Compound; Space group; Case; Functional; Remark; Result
gas-phase reaction WMe6 → WMe5 + Me; -; -; PBE0-D3(BJ); -; "W-C bond distance to the departing ligand in the reactant complex 2.168 Å; total Wiberg-Mayer bond order to the dissociating ligand 0.85; compliance-based force constant of the bond that breaks 188 N/m; net Bader charge on the leaving group in the reactant -0.34 e; vertical electronic dissociation energy (unrelaxed fragments) 262 kJ mol⁻¹"
polar orthorhombic (Pca21) Hf0.5Zr0.5O2 with Si on 6.25% of the cation sites; -; one Hf15Zr15Si2O64 quasi-random supercell as a single-domain (111) film, equibiaxial strain of -1%, Voigt axes set with 1 on the long axis and 3 on the polarization vector counted from the fluorite structure; r2SCAN+rVV10; not checked against measurements; "stiffness coefficient C11 321 GPa; stiffness coefficient C22 392 GPa; stiffness coefficient C33 384 GPa; stiffness coefficient C23 142 GPa; stiffness coefficient C13 101 GPa; stiffness coefficient C12 136 GPa"
amorphous SiO2 with 4.1 OH groups/nm²; -; "C atom (in a molecule with no bond to the surface; bonded to O and Co; one of 6 alike) of intact adsorbed dicobalt hexacarbonyl tert-butylacetylene, at a coverage of 0.69/nm²"; r2SCAN ΔSCF on r2SCAN+rVV10 geometries; "its lab check passed, but had no case like this; one small patch, and a learned potential made the glass; the surface is metastable, as it has a lower form; less sure, as electrons probably drifted into a level that the hole pulls down"; binding energy E_b of the carbon 1s level with respect to the vacuum level of the surface without adsorbates (calibrated to one measured line) 292.68 eV
an isolated pair of neutral V and Sr atoms; -; lowest electronic state found, the interaction energy over the bare nuclei's repulsion; scalar-relativistic r2SCAN; "not checked against measurements; r2SCAN's free V atom has a configuration that isn't the lowest in CCSD(T)"; Coulomb screening factor for atoms 2.6 Å apart -0.000126
amorphous InGaZnO4 of low density (5.53 g/cm³); -; "O atom (bonded to 2 In and 1 Ga; 3.70 Å from the defect) at an O vacancy (charge 0; the missing O was bonded to 2 In and 1 Ga; nearest metals In at 1.9 Å, In at 2.0 Å, Ga at 2.9 Å, Zn at 3.9 Å and Zn at 4.0 Å)"; HSE06 on r2SCAN geometries; "such values missed their lab check; a learned potential made the glass"; C_Q (e²qQ/h) of ¹⁷O 5.38 MHz
inward hopping of H at the Sc termination of ScSi(010); -; axes c < a < b, 1.7 H atoms/nm², from its most stable site on the surface to that up to 2.15 Å deep, no tunneling; RPBE + harmonic transition-state theory on rescaled rev-vdW-DF2 geometries and vibrations; not checked against measurements; "lg(k/s⁻¹) at 200 °C -2.5; lg(k/s⁻¹) at 300 °C 0.2; lg(k/s⁻¹) at 400 °C 2.1"
O at the Σ17 (530)[001] symmetric tilt grain boundary in bcc Mo; -; most stable interstitial site, one solute atom per 0.87 nm²; r2SCAN; this method missed its lab check; segregation energy relative to an interstitial site in bulk Mo (negative = favorable segregation) -2.30 eV
Al on Ni's site in amorphous Zr61Ni39; -; mean over sites; PBEsol on r2SCAN geometries; "not checked against measurements; a learned potential made the glass; only 2 sites gave a value"; formation energy of the substitutional atom, bulk Al and Ni references 0.06 eV
hydroxylated m-ZrO2(-111) with 4.5 bridging OH groups per nm²; -; "reaction O-Hf(NMe2)3* + H2O → O-Hf(NMe2)2(OH)* + HNMe2 (co-reactant's ligand exchange; following O-H* + Hf(NMe2)4 → O-Hf(NMe2)3* + HNMe2; the grafted Hf is bonded to two O of the surface), cell cross-section 1.33 nm² parallel to the surface"; r2SCAN+rVV10; -; length of the newly formed Hf-O bond in the product 1.95 Å
SiO on the mixed aluminum/scandium-terminated Al3Sc (111) surface; -; -; RPBE//rev-vdW-DF2; the same calculation in rev-vdW-DF2 missed its lab check on binding energies; "harmonic free energy of adsorption at 10 Pa and 200 °C -0.81 eV; harmonic free energy of adsorption at 10 Pa and 300 °C -0.57 eV; harmonic free energy of adsorption at 10 Pa and 400 °C -0.33 eV"
Ti (titanium); P63/mmc; random distribution of interstitial boron, N_defects/N_sites = 12.0/100; PBEsol; "the lattice partly rebuilt itself on relaxing; a cell changed shape, which a film might not allow"; "minimum B–B nearest-neighbor distance 2.69 Å; minimum B–Ti nearest-neighbor distance 2.10 Å; minimum Ti–Ti nearest-neighbor distance 2.43 Å"
the gas-phase reaction Al(iBu)3 → AlH(iBu)2 + Me2C=CH2; -; -; transition-state theory on r2SCAN-D4//PBE0-D3(BJ); "not checked against measurements; the saddle lies below the separated products"; "log10 k_uni (s⁻¹) in the high-pressure limit at 200 °C 3.6; log10 k_uni (s⁻¹) in the high-pressure limit at 300 °C 5.4; log10 k_uni (s⁻¹) in the high-pressure limit at 400 °C 6.7"
superlattice of alternating rutile TiO2 and GeO2 layers in the (110) orientation; -; 2 and 2 cation planes in turn, stress-free, space group Pmma, the ideal rutile cell's axes a ≤ b; PBEsol on r2SCAN+rVV10 geometries; not checked against measurements; "average a-axis dynamical effective charge of oxygen -2.54 e; mean O BEC along b -2.54 e; mean Born effective charge Z*_cc of O -3.03 e"
bare TiN(100) slab; -; "reaction Hf(NMe2)4 → C8H23HfN4* + H* (by C-H scission, on the surface's metal atoms; Hf(NMe2)4 = tetrakis(dimethylamido)hafnium), cell footprint 1.16 nm²"; rev-vdW-DF2//r2SCAN+rVV10; not checked against measurements; adsorbed-product state energy with respect to the isolated reactants -2.24 eV
ZnO (zinc(II) oxide); P63mc; Co substituting for Zn at the I1 intrinsic stacking fault on (0001), charge state 0; r2SCAN; -; "QTAIM charge of Co in the site adjacent to the fault plane 1.28 e; nearest-neighbour distance of Co at the site closest to the fault plane 1.975 Å; net atomic charge of Co from Bader analysis, far from the fault 1.28 e; Co nearest-neighbour distance far from the fault plane 1.974 Å; V_rel (far from the fault) 0.0 Å3"
clean Pt(111) surface after uptake of 1.2 H atoms/nm²; -; simulation cell with a 0.80 nm² cross-section parallel to the surface; r2SCAN+rVV10; r2SCAN+rVV10's magnetism here may be an artefact; "mean Bader charge of added H bonded to 1 Pt 0.04 e; r(H-Pt), average bond length for added H atoms bonded to 1 Pt 1.542 Å"